We ran HSE on phosphorus replacing selenium (site 2 of 3) in monoclinic Zn6S2Se3Te (No. 8) (sublattice concentration 1/9) and found that its theoretical widest gap in the density of states around E_F is 2.050 eV and its theoretical electronic gap between occupied and empty levels is 0.000 eV. When a 2D sheet of monoclinic ordered GaSe0.75S0.25 (No. 12) (2-layer-thick film) is calculated with LDA, the electron effective mass is 0.15 m₀. When zinc replacing copper (site 1 of 2) in tetragonal MnPtCu2 (No. 119) (sublattice concentration 1/16) is calculated with r²SCAN, the near-Fermi-level density of states (DOS, window half-width ≈ 0.4 eV) is 0.314 states/eV per atom, the spin polarization near the Fermi level is 2.86 %, the total magnetization of the cell is 0.161 μB and the max. atomic spin moment m_s is 4.055 μB. We ran HSE on a (101)-oriented surface of tetragonal Rh5Ni4 (No. 139) (9.9 Å slab) and found that its net spin moment is 1.13 μB/atom. We ran v2-sregTM on a neutral Al-on-Cr antisite in CrAl (Imma) (36-atom cell) (remark: doubtful) and found that its near-Fermi-level density of states (DOS, window half-width ≈ 0.4 eV) is 0.602 states/eV per atom, its spin polarization near the Fermi level is -5.00 %, its total magnetization of the cell is 1.096 μB and its max. atomic spin moment m_s is 1.504 μB. When a neutral sulfur vacancy defect (site 7 of 10) in trigonal Zr2Sn2PtS10 (No. 156) (simulation box of 45 atoms) is calculated with HSE06+D3(BJ), the theoretical widest gap in the density of states around E_F is 1.211 eV and the theoretical electronic gap between occupied and empty levels is 1.211 eV. When a (010)-oriented surface of monoclinic Cu2CdIn2Se5 (No. 8) (6.2 Å slab) is calculated with N12 (remark: doubtful: the gap is so narrow that the bands may be crossed or inverted), the theoretical direct band gap is 0.109 eV. When the (110) surface of CaV3O8 (C2/m) (9.3 Å film) is calculated with r²SCAN, the net spin moment is 0.08 μB/atom. When nitrogen replacing oxygen in rhombohedral La3SeO3 (No. 148) (16.7% N substitution) is calculated with r²SCAN, the a-axis lattice constant is 7.058 Å, the c lattice constant is 21.70 Å, the mean dopant–neighbour distance over the 4 closest atoms is 2.385 Å and the ΔV_atom/V_atom is 1.408 %. When tetragonal Zr6C2N (No. 136) is calculated with PET-OMAD-S (machine-learned potential), the elastic tensor component C44 is 94.72 GPa, the Poisson's ratio (Hill) is 0.292, the polycrystalline longitudinal elastic wave velocity v_l is 6.234 km s⁻¹, the polycrystalline transverse sound velocity is 3.380 km s⁻¹ and the elastic Debye temperature θ_D is 443.0 K. We ran GGA-PBEsol on tetragonal ordered TaPtAl0.5In0.5 (No. 115) and found that its electron effective mass is 0.19 m₀. When a neutral zirconium vacancy defect in hexagonal ScZrSi (No. 189) (supercell size: 27 atoms, reference: pure elements) is calculated with r²SCAN, the defect formation energy is 2.78 eV. We ran PBEsol+DMFT on titanium replacing zinc in chalcopyrite ZnSnP2 (No. 122) (sublattice concentration 1/8) and found that its largest persistent d-electron local moment in the paramagnet is 1.719 μB and its largest instantaneous d-shell magnetic moment is 2.097 μB. We ran LDA on a (100)-oriented surface of monoclinic Mg2HfO4 (No. 12) (5.3 Å slab) and found that its E_vac − E_VBM is 6.23 eV. When a neutral titanium vacancy defect in rhombohedral Ti2CSb (No. 166) (supercell size: 28 atoms, reference: pure elements) is calculated with r²SCAN+rVV10, the defect formation energy is 3.06 eV. We ran r²SCAN+D3(BJ) on a (010)-oriented surface of orthorhombic SrMg5In2 (No. 71) (4.3 Å slab) and found that its surface formation energy is 0.79 J/m^2. When a neutral Ca vacancy in CaZrF6 (Cmme) (32-atom cell) is calculated with GW (G0W0@r²SCAN), the theoretical widest gap in the density of states around E_F is 5.302 eV and the theoretical electronic gap between occupied and empty levels is 4.471 eV. We ran HSE on Nb2Rh2InSb (I-42d) and found that its theoretical direct band gap is 0.885 eV. When a neutral iridium vacancy defect (next to 8 Ir and 5 Si) in orthorhombic Ir3CoSi2 (No. 26) (simulation box of 24 atoms) is calculated with OFR2, the near-Fermi-level density of states (DOS, window half-width ≈ 0.4 eV) is 0.620 states/eV per atom, the spin polarization near the Fermi level is -14.11 %, the total magnetization of the cell is 4.566 μB and the max. atomic spin moment m_s is 1.231 μB. We ran HSE on a neutral Na vacancy in NaAu3HfTe4 (P-43m) (36-atom cell) and found that its theoretical widest gap in the density of states around E_F is 1.346 eV and its theoretical electronic gap between occupied and empty levels is 0.000 eV. We ran MACE-MPA-0 (machine-learned potential) on Ga2Al5P4Sb3 (R3m) and found that its heat of formation is -0.33 eV/atom. We ran HSE12s on tau-MnAl (No. 123) and found that its near-Fermi-level density of states (DOS, window half-width ≈ 0.4 eV) is 0.365 states/eV per atom, its spin polarization near the Fermi level is -50.64 % and its max. atomic spin moment m_s is 3.918 μB. Experiment gives MnAl (τ, P4/mmm) an ordered moment of 1.94 μB (for Mn). We ran GGA-PBEsol on trigonal LiLaAg2P2 (No. 164) and found that its lowest q = 0 optical phonon frequency ν_opt (minus sign if imaginary) is 79.82 cm⁻¹. We ran GGA-PBEsol on cadmium replacing manganese (3-fold site) in cubic Mn23C6 (No. 225) (sublattice concentration 1/23) (remark: doubtful) and found that its near-Fermi-level density of states (DOS, window half-width ≈ 0.4 eV) is 1.021 states/eV per atom, its spin polarization near the Fermi level is 3.78 %, its total magnetization of the cell is 8.907 μB and its max. atomic spin moment m_s is 2.095 μB.